Simulation summary

Compound, Space group, Case, Functional, Remark, net spin magnetization integrated over the cell [μB], Highest spin moment of any atom [μB]
perovskite potassium magnesium fluoride, -, "Cu atom occupying a Mg lattice site, 25% Cu doping", LDA+U, -, 1, 0.733
TiSn2S3Se3, "P3m1, No. 156", "Sb atom occupying a Sn lattice site (site 2 of 2), 1 of 8 replaced", HSE06, doubtful, 0.500, 0.073
MnBi2Te4, "R-3m, No. 166", "neutral Mn vacancy defect, supercell of 28 atoms", PBE+D3(BJ), "doubtful: the moment doesn't fit the electron count, so bands are partly filled on this k-mesh", 13.22, 3.967
MnSe (manganese selenide), "P-3m1, No. 164", "neutral interstitial O, supercell of 36 atoms", PBE, doubtful, 0.177, 4.387
beta-silicon nitride, -, "C atom occupying a N lattice site (site 1 of 2), 1 of 24 replaced", LDA, -, 1, 0.340
SnSi7C8, P3m1, "In substituting for Si (site 5 of 7), 14.3% In", HSE06, doubtful, 0.280, 0.112
Pb2SnO4 (lead-tin yellow type I), "P42/mbc, No. 135", "Bi atom occupying a Sn lattice site, 1 of 4 replaced", PBE, doubtful, 0.334, 0.056
SnSSe, -, "Cl atom occupying a S lattice site in a sheet, 14.3% Cl doping", PBEsol, doubtful, 0.398, 0.018
W4S5Se3, P3m1, "neutral W interstitial, 36-atom cell", PBE+D3(BJ), doubtful, 0.421, 0.076
Al4As3P, "P-43m, No. 215", "Sn atom occupying an Al lattice site, 1 of 16 replaced", PBE, "doubtful: the moment doesn't fit the electron count, so bands are partly filled on this k-mesh", 0.778, 0.089
antiperovskite Na3OCl, -, "Se atom occupying a Cl lattice site, 1 of 8 replaced", r2SCAN, -, 0.999, 0.136
pyrite-type CdS2, -, "Cl atom occupying a S lattice site, 6.25% Cl doping", PBEsol, doubtful, 0.408, 0.198